formula  system  functional  remark  result
ReF6 + AlI3 → ReF5I + AlFI2 (gas-phase ligand exchange)  -  r²SCAN-D4//ωB97X-D3(BJ)  not checked against measurements; strong spin-orbit coupling is left out  enthalpy change from reactants to products at 298 K -26.3 kJ/mol
gas-phase silylation reaction Nb(N(CH3)2)5 + Si2H6 → Nb(N(CH3)2)4(SiH3) + SiH3N(CH3)2  -  PW6B95-D3(BJ)//ωB97X-D3(BJ)  not checked against measurements  enthalpy change from reactants to products at 298 K 5.1 kJ/mol
the gas-phase oxidative addition NiCl2 + GeH4 → NiH(GeH3)Cl2  -  ωB97M-V//ωB97X-D3(BJ)  this method missed its lab check on transition metals' reaction enthalpies; spin-contaminated; a species has a lower, rearranged form  enthalpy change from reactants to products at 298 K 160.8 kJ/mol; ΔG_r at 1 bar and 100 °C 203.8 kJ/mol; ΔG_r at 1 bar and 200 °C 215.6 kJ/mol; ΔG_r at 1 bar and 300 °C 227.1 kJ/mol; ΔG_r at 1 bar and 400 °C 238.4 kJ/mol
the gas-phase reaction MoO2(acac)2 + SiH3NHSiH3 → MoO2(N(SiH3)2)(acac) + Hacac  second reactant: a molecular model of an imide bridge; surface modeled: silicon nitride; Hacac: acetylacetone (enol), acac: acetylacetonate  PBE0-D3(BJ)//ωB97X-D3(BJ)  not checked against measurements  enthalpy change from reactants to products at 298 K 37.4 kJ/mol
Hf(NH2)I3 + NH3 → Hf(NH2)2I2 + HI (gas-phase protonolysis)  -  PBE0-D3(BJ)//ωB97X-D3(BJ)  the same calculation in ωB97M-V missed its lab check on transition metals' reaction enthalpies  enthalpy change from reactants to products at 298 K 70.6 kJ/mol
gas-phase ligand exchange RuOF4 + (CH3)3CNH2 → RuO((CH3)3CNH)F3 + HF  -  PW6B95-D3(BJ)//ωB97X-D3(BJ)  the same calculation in ωB97M-V missed its lab check on transition metals' reaction enthalpies  enthalpy change from reactants to products at 298 K -109.7 kJ/mol
HfHCl3 + AlH3 → HfH2Cl2 + AlH2Cl (gas-phase ligand exchange)  -  r²SCAN-D4//ωB97X-D3(BJ)  not checked against measurements  enthalpy change from reactants to products at 298 K 50.2 kJ/mol
bimolecular gas-phase addition step SiH2Cl2 + VOCl3 → V(SiH2ClO)Cl4  -  r²SCAN-D4//ωB97X-D3(BJ)  not checked against measurements  enthalpy change from reactants to products at 298 K 46.4 kJ/mol
gas-phase ligand exchange Pt(CH3)2(1,5-cyclooctadiene) + SiH2Cl2 → PtH(CH3)(1,5-cyclooctadiene) + SiHCl2CH3  cod: 1,5-cyclooctadiene  PW6B95-D3(BJ)//ωB97X-D3(BJ)  not checked against measurements  enthalpy change from reactants to products at 298 K -53.5 kJ/mol
WO2Cl2 + H2O2 → WO2(OOH)Cl + HCl (gas-phase protonolysis)  -  PBE0-D3(BJ)//ωB97X-D3(BJ)  the same calculation in ωB97M-V missed its lab check on transition metals' reaction enthalpies  enthalpy change from reactants to products at 298 K 14.3 kJ/mol
TiH2Cl2 + H2 → TiH3Cl + HCl (gas-phase protonolysis)  -  ωB97M-V//ωB97X-D3(BJ)  this method missed its lab check on transition metals' reaction enthalpies  enthalpy change from reactants to products at 298 K 189.7 kJ/mol; ΔG_r at 1 bar and 100 °C 182.6 kJ/mol; ΔG_r at 1 bar and 200 °C 180.7 kJ/mol; ΔG_r at 1 bar and 300 °C 179.0 kJ/mol; ΔG_r at 1 bar and 400 °C 177.3 kJ/mol
ScHBr2 + AlH3 → ScH2Br + AlH2Br (gas-phase ligand exchange)  -  PBE0-D3(BJ)//ωB97X-D3(BJ)  not checked against measurements  enthalpy change from reactants to products at 298 K 67.5 kJ/mol
gas-phase ligand exchange MgCp2 + AlCl3 → MgCpCl + AlCpCl2  -  PW6B95-D3(BJ)//ωB97X-D3(BJ)  not checked against measurements  enthalpy change from reactants to products at 298 K 0.1 kJ/mol
In(C2H5)2Cl + Zn(C2H5)2 → In(C2H5)3 + Zn(C2H5)Cl (gas-phase ligand exchange)  -  r²SCAN-D4//ωB97X-D3(BJ)  not checked against measurements  enthalpy change from reactants to products at 298 K 10.0 kJ/mol
gas-phase ligand metathesis Ti(N(CH3)2)4 + SiH(CH3)3 → TiH(N(CH3)2)3 + Si(CH3)3(N(CH3)2)  -  PW6B95-D3(BJ)//ωB97X-D3(BJ)  not checked against measurements  enthalpy change from reactants to products at 298 K 40.8 kJ/mol
WCl2F4 + HCl → WCl3F3 + HF (gas-phase protonolysis)  -  PW6B95-D3(BJ)//ωB97X-D3(BJ)  the same calculation in ωB97M-V missed its lab check on transition metals' reaction enthalpies  enthalpy change from reactants to products at 298 K 31.5 kJ/mol
gas-phase protolysis Ni(CH2CHCH2)Cp + CH3C(O)OH → Ni(CH2CHCH2)(CH3C(O)O) + CpH  -  r²SCAN-D4//ωB97X-D3(BJ)  the same calculation in ωB97M-V missed its lab check on transition metals' reaction enthalpies  enthalpy change from reactants to products at 298 K 35.8 kJ/mol
homogeneous gas-phase abstraction Al(CH3CH(CH3)O)(CH3)2 + Br ⟶ Al(CH3CH(CH2)O)(CH3)2 + HBr  -  r²SCAN-D4//ωB97X-D3(BJ)  -  enthalpy change from reactants to products at 298 K 43.5 kJ/mol
the gas-phase abstraction Ti(N(CH3)2)2Cl2 + SiH3 → Ti(N(CH3)2)2Cl + SiH3Cl  -  PW6B95-D3(BJ)//ωB97X-D3(BJ)  the same calculation in ωB97M-V missed its lab check on transition metals' reaction enthalpies  enthalpy change from reactants to products at 298 K -24.4 kJ/mol
GeH4 + SiH2I2 → GeH3I + SiH3I (gas-phase ligand exchange)  -  r²SCAN-D4//ωB97X-D3(BJ)  not checked against measurements  enthalpy change from reactants to products at 298 K 2.7 kJ/mol
Mo(OH)F5 + H2O → Mo(OH)2F4 + HF (gas-phase protonolysis)  -  ωB97M-V//ωB97X-D3(BJ)  this method missed its lab check on transition metals' reaction enthalpies  enthalpy change from reactants to products at 298 K 10.1 kJ/mol; ΔG_r at 1 bar and 100 °C 17.1 kJ/mol; ΔG_r at 1 bar and 200 °C 18.6 kJ/mol; ΔG_r at 1 bar and 300 °C 20.0 kJ/mol; ΔG_r at 1 bar and 400 °C 21.3 kJ/mol
the gas-phase protolysis RhCl3F3 + HCl → RhCl4F2 + HF  -  PW6B95-D3(BJ)//ωB97X-D3(BJ)  the same calculation in ωB97M-V missed its lab check on transition metals' reaction enthalpies; a ground state's spin is unsure; a species has a lower, rearranged form  enthalpy change from reactants to products at 298 K -75.3 kJ/mol
the gas-phase oxidative addition Ni(CO)3 + HBr → NiHBr(CO)3  -  r²SCAN-D4//ωB97X-D3(BJ)  the same calculation in ωB97M-V missed its lab check on transition metals' reaction enthalpies  enthalpy change from reactants to products at 298 K -5.0 kJ/mol
gas-phase abstraction Ir(acac)(CO)2 + O → Ir(CH3C(O)CHC(CH2)O)(CO)2 + OH  acac: acetylacetonate  r²SCAN-D4//ωB97X-D3(BJ)  the same calculation in ωB97M-V missed its lab check on transition metals' reaction enthalpies  enthalpy change from reactants to products at 298 K -64.3 kJ/mol
RuHF4 + SiH4 → RuH2F3 + SiH3F (gas-phase ligand exchange)  -  ωB97M-V//ωB97X-D3(BJ)  not checked against measurements; a species has a lower, rearranged form; a species is a high-lying doublet, not what would really form  enthalpy change from reactants to products at 298 K -38.3 kJ/mol; ΔG_r at 1 bar and 100 °C -46.8 kJ/mol; ΔG_r at 1 bar and 200 °C -48.9 kJ/mol; ΔG_r at 1 bar and 300 °C -51.0 kJ/mol; ΔG_r at 1 bar and 400 °C -52.9 kJ/mol
CrO2Cl2 + N2H4 → CrO2(NH2NH)Cl + HCl (gas-phase protonolysis)  -  ωB97M-V//ωB97X-D3(BJ)  this method missed its lab check on transition metals' reaction enthalpies  enthalpy change from reactants to products at 298 K -15.6 kJ/mol; ΔG_r at 1 bar and 100 °C -7.6 kJ/mol; ΔG_r at 1 bar and 200 °C -5.5 kJ/mol; ΔG_r at 1 bar and 300 °C -3.5 kJ/mol; ΔG_r at 1 bar and 400 °C -1.7 kJ/mol
SiHCl3 + SiH4 → SiH2Cl2 + SiH3Cl (gas-phase ligand exchange)  -  r²SCAN-D4//ωB97X-D3(BJ)  not checked against measurements  enthalpy change from reactants to products at 298 K 9.3 kJ/mol
the gas-phase ligand exchange Ir(cod)Cp + AlH3 → IrH(cod) + AlH2Cp  cod: 1,5-cyclooctadiene  ωB97M-V//ωB97X-D3(BJ)  not checked against measurements  enthalpy change from reactants to products at 298 K 152.8 kJ/mol; ΔG_r at 1 bar and 100 °C 134.8 kJ/mol; ΔG_r at 1 bar and 200 °C 129.8 kJ/mol; ΔG_r at 1 bar and 300 °C 124.8 kJ/mol; ΔG_r at 1 bar and 400 °C 119.7 kJ/mol
gas-phase abstraction Pt(MeCp)(CH3)3 + O → Pt(cyclo[C(CH2)CHCHCHCH])(CH3)3 + OH  -  r²SCAN-D4//ωB97X-D3(BJ)  the same calculation in ωB97M-V missed its lab check on transition metals' reaction enthalpies  enthalpy change from reactants to products at 298 K -74.1 kJ/mol
the gas-phase protolysis WBr5 + HI → WBr4I + HBr  -  CCSD(T)//ωB97X-D3(BJ)  the same calculation in ωB97M-V missed its lab check on transition metals' reaction enthalpies; strong spin-orbit coupling is left out  enthalpy change from reactants to products at 298 K -3.3 kJ/mol
SiI2(CH3)2 + HI → SiI3CH3 + CH4 (gas-phase protonolysis)  -  CCSD(T)//ωB97X-D3(BJ)  -  enthalpy change from reactants to products at 298 K -68.6 kJ/mol
gas-phase abstraction Ru(CH2CHCH2)2(cod) + CH3 → Ru(cyclo[CH2CH2CHCHCH2CHCHCH])(CH2CHCH2)2 + CH4  cod: 1,5-cyclooctadiene  PW6B95-D3(BJ)//ωB97X-D3(BJ)  the same calculation in ωB97M-V missed its lab check on transition metals' reaction enthalpies  enthalpy change from reactants to products at 298 K -46.3 kJ/mol